{"compound": "B2 O6 V3", "space_group": "Pnnm", "system": "double counting: following, bands: r2scan, kelvin: 600", "method": "r2SCAN+DMFT at 600 K, paramagnetic", "DMFT band gap in the paramagnetic phase [eV]": 3.7, "largest persistent on-site moment along one axis in the paramagnetic DMFT solution [μB]": 2.95, "largest instantaneous local magnetic moment along one axis from DMFT [μB]": 3.01}
{"compound": "O6 Ru1 Sn1 Y1", "space_group": "P-31c", "system": "double counting: following, bands: pbesol, kelvin: 600", "method": "PBEsol+DMFT at 600 K, paramagnetic", "DMFT band gap in the paramagnetic phase [eV]": 1.2, "largest persistent on-site moment along one axis in the paramagnetic DMFT solution [μB]": 2.43, "largest instantaneous local magnetic moment along one axis from DMFT [μB]": 2.73}
{"compound": "Li5 Mn7 O16", "space_group": "P2/m", "system": "double counting: following, bands: pbesol, kelvin: 600", "method": "PBEsol+DMFT at 600 K, paramagnetic", "DMFT band gap in the paramagnetic phase [eV]": 1.0, "largest persistent on-site moment along one axis in the paramagnetic DMFT solution [μB]": 3.87, "largest instantaneous local magnetic moment along one axis from DMFT [μB]": 3.96}
{"compound": "O1 V1", "space_group": "Pmmn", "system": "double counting: following, bands: r2scan, kelvin: 600", "method": "r2SCAN+DMFT at 600 K, paramagnetic", "DMFT band gap in the paramagnetic phase [eV]": 2.5, "largest persistent on-site moment along one axis in the paramagnetic DMFT solution [μB]": 2.86, "largest instantaneous local magnetic moment along one axis from DMFT [μB]": 2.94}
{"compound": "Ca1 Mo1 Na2 O4", "space_group": "Pmn2_1", "system": "double counting: following, bands: pbesol, kelvin: 600", "method": "PBEsol+DMFT at 600 K, paramagnetic", "DMFT band gap in the paramagnetic phase [eV]": 1.1, "largest persistent on-site moment along one axis in the paramagnetic DMFT solution [μB]": 1.81, "largest instantaneous local magnetic moment along one axis from DMFT [μB]": 2.17}
{"compound": "Co1 Ge1 S3", "space_group": "P4_2/mnm", "system": "double counting: following, bands: pbesol, kelvin: 600", "method": "PBEsol+DMFT at 600 K, paramagnetic", "DMFT band gap in the paramagnetic phase [eV]": 1.9, "largest persistent on-site moment along one axis in the paramagnetic DMFT solution [μB]": 2.74, "largest instantaneous local magnetic moment along one axis from DMFT [μB]": 2.80}
{"compound": "B2 Co1 O4", "space_group": "C2/c", "system": "double counting: following, bands: pbesol, kelvin: 600", "method": "PBEsol+DMFT at 600 K, paramagnetic", "DMFT band gap in the paramagnetic phase [eV]": 5.5, "largest persistent on-site moment along one axis in the paramagnetic DMFT solution [μB]": 2.89, "largest instantaneous local magnetic moment along one axis from DMFT [μB]": 2.91}
{"compound": "F8 Mn3", "space_group": "P2_1/c", "system": "double counting: following, bands: r2scan, kelvin: 600", "method": "r2SCAN+DMFT at 600 K, paramagnetic", "DMFT band gap in the paramagnetic phase [eV]": 3.6, "largest persistent on-site moment along one axis in the paramagnetic DMFT solution [μB]": 4.90, "largest instantaneous local magnetic moment along one axis from DMFT [μB]": 4.91}